First-principles data

Within r2SCAN with HSE06 band edges, the potassium interstitial (K$_{i}$) in cubic gallium arsenide (remark: a lower state may be missing) is found to have a highest stable charge of 1 e and a lowest stable charge of 0.00 e.
Within DD-RSH-CAM, zinc-site strontium (SrZn) in B4 zinc oxide (remark: a charge may not be stable; a further charge may be stable) is found to have a highest stable charge of 2 e and a lowest stable charge of 0.00 e.
Within r2SCAN+rVV10 with HSE06 band edges, the tantalum interstitial (Ta$_{i}$) in 3R-molybdenum disulfide (remark: a lower state may be missing; a further charge may be stable) is found to have a highest stable charge of 3 e and a lowest stable charge of 0.00 e.
Within HSE06, carbon-site gallium (GaC) in 4H-silicon carbide (Wyckoff 2b site, 4-fold coordinated by Si, mean neighbour distance 1.88 Å) (remark: not checked against measurements) is found to have a highest stable charge of 2 e and a lowest stable charge of -1 e.
Within HSE06, Co on In's site in zinc-blende InSb [F-43m] (remark: a further charge may be stable; this method missed its lab check) is found to have a highest stable charge of 0.00 e and a lowest stable charge of -1 e.
Yttrium-site tungsten (WY) in yttrium aluminum garnet (YAG) was studied in HSE06, where its highest stable charge equals 3 e.
Sulfur-site carbon (CS) in 2H-tungsten disulfide was studied in HSE06 (remark: a further charge may be stable), where its highest stable charge equals 0.00 e and its lowest stable charge equals -1 e.
The copper interstitial (Cu$_{i}$) in wurtzite cadmium sulfide was studied in HSE06 (remark: a lower state may be missing; this method missed its lab check), where its highest stable charge equals 1 e and its lowest stable charge equals 0.00 e.
The zinc interstitial (Zn$_{i}$) in bixbyite indium oxide [Ia-3] was studied in r2SCAN with HSE06 band edges (remark: a further charge may be stable; a lower state may be missing), where its highest stable charge equals 2 e and its lowest stable charge equals 0.00 e.
Within r2SCAN with HSE06 band edges, zinc-site bismuth (BiZn) in ordered inverse spinel zinc orthostannate [P4$_1$22] (substitutional on Wyckoff letter c (multiplicity 4), oxygen coordination number 4, mean neighbour distance 1.99 Å) (remark: a further charge may be stable; a charge may not be stable; the carriers may be the host's own) is found to have a highest stable charge of 3 e.
Tungsten-site niobium (NbW) in 2H-tungsten diselenide was studied in DD-RSH-CAM (remark: this method missed its lab check), where its highest stable charge equals 0.00 e and its lowest stable charge equals -1 e.
Within HSE06, the sodium interstitial (Na$_{i}$) in β-molybdenum disilicide [P6$_2$22] (remark: the carriers may be the host's own; a lower state may be missing; a further charge may be stable; this method missed its lab check) is found to have a highest stable charge of 1 e and a lowest stable charge of 0.00 e.